1. TaVWRu (P4mm, tetragonal): r²SCAN density of states N(E) averaged over approximately EF ± 0.2 eV 0.418 states/eV per atom, average Fermi velocity 3.553 10⁵ m/s
2. RuAl (P4mm), on the lattice of AgAl: PBEsol (remark: doubtful: a control may not isolate what it is meant to, or may not be quite as described) density of states N(E) averaged over approximately EF ± 0.2 eV 0.817 states/eV per atom
3. cubic perovskite BaNbO3 (Pm-3m): r2SCAN-L density of states N(E) averaged over approximately EF ± 0.2 eV 0.263 states/eV per atom
4. AgCu2Al2 (Cm, monoclinic): HSE06 density of states N(E) averaged over approximately EF ± 0.2 eV 0.155 states/eV per atom
5. Sb3GaN4 (P3m1): r²SCAN density of states N(E) averaged over approximately EF ± 0.2 eV 0.306 states/eV per atom
6. Ta5Pb (Cmmm): rVV10 density of states N(E) averaged over approximately EF ± 0.2 eV 0.749 states/eV per atom
7. Ba2CaScSb2 (P-4m2, tetragonal): PBEsol density of states N(E) averaged over approximately EF ± 0.2 eV 1.571 states/eV per atom, isotropic shear modulus μ (Hill approximation) 8.80 GPa, VRH Young's modulus 24.22 GPa, second-order elastic constant C11 51.98 GPa, second-order elastic constant C12 27.05 GPa, second-order elastic constant C13 21.53 GPa
8. Cd4SnSe2Te3 (R3m, rhombohedral): LAK density of states N(E) averaged over approximately EF ± 0.2 eV 0.131 states/eV per atom
9. CdSnZn2Te4 (C2/m), +2% biaxial strain in the (010) plane: r²SCAN density of states N(E) averaged over approximately EF ± 0.2 eV 0.145 states/eV per atom, strain-induced change in total energy 5.900 meV atom⁻¹, average in-plane stress (tensile positive) 1.740 GPa
10. Pd3Al (Pm-3m, cubic): r²SCAN density of states N(E) averaged over approximately EF ± 0.2 eV 0.739 states/eV per atom, average Fermi velocity 3.716 10⁵ m/s
11. Si2CGe (P3m1, trigonal), (0001) plane strained biaxially by +1.6%: HSE06 density of states N(E) averaged over approximately EF ± 0.2 eV 0.118 states/eV per atom
12. TiHg2Cu3 (P-3m1, trigonal): mTASK density of states N(E) averaged over approximately EF ± 0.2 eV 0.504 states/eV per atom
13. Hf2RhCu3 (P4mm, tetragonal), under 16 GPa pressure: r2SCAN+rVV10 density of states N(E) averaged over approximately EF ± 0.2 eV 0.452 states/eV per atom
14. Ti2GaN (R-3m, rhombohedral): rev-vdW-DF2 density of states N(E) averaged over approximately EF ± 0.2 eV 0.440 states/eV per atom, average Fermi velocity 3.137 10⁵ m/s
15. HfMo (Fd-3m, cubic): SCAN+rVV10 density of states N(E) averaged over approximately EF ± 0.2 eV 1.078 states/eV per atom, average Fermi velocity 5.565 10⁵ m/s
16. Ir2Ni (Immm, orthorhombic): BEEF-vdW density of states N(E) averaged over approximately EF ± 0.2 eV 1.230 states/eV per atom, average Fermi velocity 3.324 10⁵ m/s
17. BaYB2O6 (R-3, rhombohedral), constrained to the BaScB2O6 lattice: PBEsol+U density of states N(E) averaged over approximately EF ± 0.2 eV 0.793 states/eV per atom
18. NbCuAg (P63/mmc, hexagonal): HSE06 density of states N(E) averaged over approximately EF ± 0.2 eV 0.302 states/eV per atom
19. ScNiC2 (Amm2, orthorhombic), constrained to the LaNiC2 lattice: HSE06 density of states N(E) averaged over approximately EF ± 0.2 eV 0.241 states/eV per atom, average Fermi velocity 5.058 10⁵ m/s
20. ordered GeS1.5Te0.5 (Pm, monoclinic): optB88-vdW density of states N(E) averaged over approximately EF ± 0.2 eV 0.308 states/eV per atom
21. Hf2PdAl3 (R-3m, rhombohedral): r²SCAN density of states N(E) averaged over approximately EF ± 0.2 eV 0.745 states/eV per atom, Drude ħω_p (rms average over x, y and z) 3.810 eV, in-plane Drude plasma frequency 3.594 eV, intraband plasma energy for polarisation parallel to the c axis 4.207 eV, ρ0λ averaged over transport directions 14.75 10⁻¹⁶ Ω m², basal-plane resistivity scaling figure of merit (ρ0λ) 16.95 10⁻¹⁶ Ω m²
22. Ni3In2Bi (P6/mmm, hexagonal): r2SCAN+rVV10 density of states N(E) averaged over approximately EF ± 0.2 eV 0.643 states/eV per atom
23. CuInGe2O6 (R3): r2SCAN+rVV10 density of states N(E) averaged over approximately EF ± 0.2 eV 0.623 states/eV per atom
24. Cd2Cu2SiGe (P-6m2, hexagonal): PBEsol+U density of states N(E) averaged over approximately EF ± 0.2 eV 0.384 states/eV per atom
25. InAl3AsBi3 (R3m, rhombohedral): rev-vdW-DF2 density of states N(E) averaged over approximately EF ± 0.2 eV 0.086 states/eV per atom
26. HfTaF6 (Fm-3m, cubic): LAK (remark: doubtful: a missing or small moment may come from starting with too little spin, or none) density of states N(E) averaged over approximately EF ± 0.2 eV 1.134 states/eV per atom
27. Hf2TiC2 (R-3m, rhombohedral): r²SCAN density of states N(E) averaged over approximately EF ± 0.2 eV 0.445 states/eV per atom, Drude ħω_p (rms average over x, y and z) 3.498 eV, in-plane Drude plasma frequency 3.726 eV, intraband plasma energy for polarisation parallel to the c axis 2.992 eV, ρ0λ averaged over transport directions 17.43 10⁻¹⁶ Ω m², basal-plane resistivity scaling figure of merit (ρ0λ) 15.23 10⁻¹⁶ Ω m²
28. HfCdNAs (R-3m, rhombohedral): PBEsol+SOC density of states N(E) averaged over approximately EF ± 0.2 eV 0.390 states/eV per atom
29. Ti4Pd (I4/mmm, tetragonal): r²SCAN density of states N(E) averaged over approximately EF ± 0.2 eV 1.278 states/eV per atom, Drude ħω_p (rms average over x, y and z) 4.222 eV, in-plane Drude plasma frequency 4.673 eV, intraband plasma energy for polarisation parallel to the c axis 3.130 eV, ρ0λ averaged over transport directions 8.344 10⁻¹⁶ Ω m², basal-plane resistivity scaling figure of merit (ρ0λ) 6.818 10⁻¹⁶ Ω m²
30. Ta4N2PAs (P-6m2, hexagonal), constrained to the V4N2PAs lattice: r²SCAN density of states N(E) averaged over approximately EF ± 0.2 eV 0.438 states/eV per atom
31. ZrNbSe4 (I-4m2, tetragonal), ε_[001] = -1.5%, uniaxial: HSE06 density of states N(E) averaged over approximately EF ± 0.2 eV 0.316 states/eV per atom
32. LaNiRuSn2 (I-4m2): PBEsol density of states N(E) averaged over approximately EF ± 0.2 eV 0.742 states/eV per atom, isotropic shear modulus μ (Hill approximation) 36.21 GPa, VRH Young's modulus 97.48 GPa, second-order elastic constant C11 133.8 GPa, second-order elastic constant C12 83.84 GPa, second-order elastic constant C13 92.50 GPa